Rb2LiCoF6 in Immm by r2SCAN+U -> c-axis hole effective mass 23 m_e, hole effective mass along [100] 33 m_e, hole effective mass along the b axis 39 m_e
K8Br5Cl3 in R-3m, no. 166 by r2SCAN+rVV10 -> hole effective mass in the ab plane 3.6 m_e, c-axis hole effective mass 12 m_e
K2CdCl3F in Immm, no. 71 by r2SCAN+rVV10 -> hole effective mass along the b axis 0.56 m_e, hole effective mass along [100] 4.1 m_e, c-axis hole effective mass 26 m_e
C14H10N2Se in C2/c, no. 15 by r2SCAN+rVV10 -> hole effective mass at 8° from the normal to the bc plane 3.2 m_e, hole effective mass along the b axis 13 m_e, hole effective mass at 8 degrees from the crystallographic c direction 14 m_e